First-principles data

tetragonal SrCoRuGe2(100) surface (I-4m2, tetragonal), film thickness 4.1 Å by HSE06 => theoretical electronic band gap 0.00 eV
hexagonal Sc3Ru2IrAl3 (P-62m, hexagonal) by HSE06 => theoretical electronic band gap 0.00 eV
rhombohedral Hf3ZrS8 (R-3m, rhombohedral) by vdW-DF3-opt1 (remark: doubtful: it includes the strain energy of another functional's geometry) => formation enthalpy -1.74 eV atom⁻¹
hexagonal Ti4GaSiC2 (P-6m2, hexagonal), neutral Ti_Ga, 32 atoms per supercell by r2SCAN => mean radial shift ⟨Δr⟩ of the defect's first neighbours (negative if inward) 0.011 angstrom, largest displacement magnitude among host-lattice atoms 0.068 angstrom